First-principles data

orthorhombic TiMoAuAl5 (Pmm2, no. 25) was studied in PET-MAD-S 1.6 (machine-learned potential), where its G_H equals 83.95 GPa, its polycrystalline Young's modulus (Hill) equals 206.4 GPa, its Poisson's ratio (Hill) equals 0.229, its polycrystalline P-wave velocity equals 6.097 km/s, its shear sound speed (polycrystalline) equals 3.615 km/s and its elastic Debye temperature θ_D equals 479.4 K. Within PET-OMAD-S (machine-learned potential), tetragonal BaRhIrSn2 (I-4m2, no. 119) ((100) in-plane biaxial strain of +2.4%, no out-of-plane cell relaxation) is found to have a ΔE vs. the undeformed cell of 12.78 meV/atom and an average in-plane stress (σ_xx + σ_yy)/2 (tensile > 0) of 3.401 GPa. trigonal TiSn3S8 (P3m1, no. 156) was studied in PBE0-1/3, where its calculated minimum vertical band gap equals 2.839 eV. tetragonal CsNa2AsO4 (I-42m, no. 121) was studied in HSE06, where its calculated E_gap equals 5.18 eV.